- Cd2 La1 (P6/mmm): r2SCAN meta-GGA heat of formation -0.4 eV atom⁻¹